Crystal; Space group; System; Functional; Remark; Result
Sr2AuCoSi2; No. 115; -; r2SCAN; not the ground state; volume 23.7 Å³ per atom
SrCaZnBiAs; Cmc21; -; PET-OMat-S (machine-learned potential); -; formation energy -0.83 eV per atom
CsRbSbF5; No. 38; (100) plane strained biaxially by +1.6%; PET-MAD-S 1.6+D3(BJ) (machine-learned potential); -; volume 20.0 Å³ per atom
Na2LiAu3C6; No. 155; -; LDA; -; electron effective mass 0.25 electron masses